DFT results

crystal & case & theory & remark & result \\
\hline
SiO2 on biaxially strained Si0.75Ge0.25(001) (in-plane lattice constant of Si) & Si dangling bond (backed by two Si and one Ge, a model of the Pb1 centre) with added Cl near the interface, at a depth of 1.0 Å in the Si0.75Ge0.25 from interface 1 & DFT-r2SCAN & one site in one model; the site was built around H, so may be tight; a lower structure may be missing; its depth differs with its charge; not checked against measurements & passivation reaction energy relative to Cl2 molecules, with the Fermi level at Si0.75Ge0.25 midgap (negative if exothermic) -1.90 eV; reaction energy of passivation by HCl with 1/2 H2 released (negative if exothermic), E_F at mid-gap of Si0.75Ge0.25 -0.94 eV \\
vacant N site with Cl introduced at the defect near the boundary between Si3N4 and (001)-oriented Si & 0.1 Å on the silicon side of interface no. 1 & DFT-HSE06 & one site in one model; the defect moves or rebonds away from this site; includes a wider rearrangement of the stack; not checked against measurements & passivation energy relative to Cl2 molecules (negative if exothermic) with the Fermi level at Si midgap -2.43 eV; reaction energy for passivation by HCl with release of 1/2 H2 (E_F at Si mid-gap, negative = exothermic) -1.45 eV \\
a regular Si-Si bond with added 2 Cl near the interface of SiO2 on Si(001) (model 2) & 1.9 Å into the Si from interface 1 & DFT-r2SCAN & one site in one model; its depth differs with its charge; not checked against measurements & passivation energy relative to Cl2 molecules (negative if exothermic) with the Fermi level at Si midgap -1.85 eV; passivation reaction energy (negative if exothermic) from 2 HCl, releasing H2 (Fermi level at mid-gap of Si) 0.09 eV \\
O vacancy plus Cl close to the interface between monoclinic-phase HfO2(001) and amorphous SiO2 & 0.2 Å inside the m-HfO2 layer, measured from interface 1 & HISS & one site in one model; the defect moves or rebonds away from this site; includes a wider rearrangement of the stack; its depth differs with its charge; not checked against measurements & passivation reaction energy (negative if exothermic) exchanging atoms with Cl2 molecules (Fermi level at mid-gap of monoclinic HfO2) 0.22 eV; passivation reaction energy (negative if exothermic) from HCl, releasing 1/2 H2 (Fermi level at mid-gap of monoclinic HfO2) 1.24 eV \\
a regular As-As bond with added Cl near the interface of Al2O3 on As-terminated In0.5Ga0.5As(001) & 1.2 Å into the In0.5Ga0.5As from interface 1, the upper As-terminated (001) face of In0.5Ga0.5As against Al2O3 & HISS & one site in one model; the passivant doesn't stay bonded at the defect; includes a wider rearrangement of the stack; not checked against measurements & passivation reaction energy relative to Cl2 molecules, with the Fermi level at In0.5Ga0.5As midgap (negative if exothermic) -1.96 eV; reaction energy of passivation by HCl with 1/2 H2 released (negative if exothermic), E_F at mid-gap of In0.5Ga0.5As -0.94 eV \\
V_N–Cl complex near the Al2O3/Al0.25Ga0.75N(0001) interface & Ga-face Al0.25Ga0.75N(0001)/Al2O3, interface no. 1, 1.5 Å on the Al0.25Ga0.75N side & HISS & one site in one model; the defect moves or rebonds away from this site; not checked against measurements & passivation reaction energy relative to Cl2 molecules, with the Fermi level at Al0.25Ga0.75N midgap (negative if exothermic) -0.94 eV; reaction energy of passivation by HCl with 1/2 H2 released (negative if exothermic), E_F at mid-gap of Al0.25Ga0.75N 0.08 eV \\